{"formula": "junction between GaN and AlₓGa₁₋ₓN (x = 0.125) grown on GaN(101̄0)", "xc": "HSE06 + SOC", "remark": "this method failed a lab check: barrier for holes", "valence-band offset (first layer minus the second layer) [eV]": 0.071}
{"formula": "Pb (111) on top of Ti-terminated orthorhombic perovskite-type CaTiO₃ (010)", "xc": "r²SCAN+rVV10", "remark": "this method failed a lab check: a work of adhesion's change between two substrates", "work of separation [J/m²]": 0.55, "effective work of adhesion min(W_sep, 2γ_metal) [J/m²]": 0.55, "wetting angle θ [°]": 79}
{"formula": "AlAs0.875Sb0.125/Al0.3125Ga0.6875As0.75Sb0.25 on AlAs0.875Sb0.125(110)", "xc": "HSE06 + SOC", "conduction-band offset (second layer minus the first layer) [eV]": 0.117, "valence-band offset (first layer minus the second layer) [eV]": -0.532, "calculated band gap Eg of the first layer [eV]": 1.746, "calculated band gap Eg of the second layer [eV]": 1.331}
{"formula": "Lu₃Si₅/Ga₂AsP (001)", "xc": "r²SCAN", "specific interface energy γi [J/m²]": -0.18}
{"formula": "junction between GaAs₀.₁₈₇₅P₀.₇₅Sb₀.₀₆₂₅ and InₓGa₁₋ₓAs (x = 0.25) grown on GaAs(001)", "xc": "HSE06 + SOC", "conduction-band offset (second layer minus the first layer) [eV]": -0.415, "valence-band offset (first layer minus the second layer) [eV]": -0.216, "calculated band gap Eg of the first layer [eV]": 1.580, "calculated band gap Eg of the second layer [eV]": 0.950}
{"formula": "Pnma SrHfO3(010) on Fm-3m Rh(100)", "xc": "r²SCAN+rVV10", "remark": "an idealized interface; this method failed its lab check", "inverse interfacial capacitance density at fixed ionic positions [m²/F]": -1.9, "ΔEOT (frozen ions) [Å]": -0.7}
{"formula": "Na_i at the GaP/Si(001) heterointerface", "case": "sheet concentration of 1.69×10¹⁴ atoms/cm²", "xc": "r²SCAN", "E(impurity at interface) − E(impurity in bulk Si) [eV]": 0.02, "segregation energy E_seg from the GaP interior [eV]": -0.19, "solute partitioning energy from silicon into GaP [eV]": 0.20}
{"formula": "Ta₂Si/Si (111), with segregated Mo", "xc": "r²SCAN", "specific interface energy γi [J/m²]": 1.20}
{"formula": "TiC (100) (Fm3̄m)/Sr₄P₂O (001) (I4/mmm)", "xc": "r²SCAN+rVV10", "minimum distance across the interface d_min [Å]": 2.83, "dipole potential step across the interface [eV]": 1.36}
{"formula": "crystalline Ru on amorphous HfO2 with 4.5 O/nm² between them", "xc": "r²SCAN", "remark": "a learned potential made the glass", "Φm,vac (separated metal slab) [eV]": 5.715, "W_sep (unrelaxed) [J/m²]": 1.773}
{"formula": "Zr₃Ti gate electrode on a-Al₂O₃", "xc": "r²SCAN", "remark": "a learned potential made the glass; this method failed a lab check: effective work function on HfO₂", "effective workfunction Φ_eff [eV]": 3.692}
{"formula": "Im-3m Nb(110) on Fd-3m MgAl2O4(110)", "xc": "r²SCAN+rVV10", "remark": "this method failed a lab check: work of separation", "work of separation [J/m²]": 1.91}
{"formula": "F-43m NiMnSb(110) on F-43m GaSb(110)", "xc": "r²SCAN+rVV10", "remark": "this method failed a lab check: work of separation", "work of separation [J/m²]": 1.82}
{"formula": "V3Rh on N-terminated diamond(111)", "xc": "r²SCAN", "specific interface energy γi [J/m²]": 4.28}
{"formula": "BaTiO₃ (112̄0) (R3m)/Ca₂PI (101̄4) (R3̄m)", "xc": "r²SCAN+rVV10", "work of separation [J/m²]": 0.93, "minimum distance across the interface d_min [Å]": 2.17, "dipole potential step across the interface [eV]": 0.19}
{"formula": "TaTe₄ (110) (P4/mcc)/Pt (110) (Fm3̄m)", "xc": "r²SCAN+rVV10", "work of separation [J/m²]": 1.87, "minimum distance across the interface d_min [Å]": 2.52, "Φ(film) − Φ(substrate) [eV]": -1.52}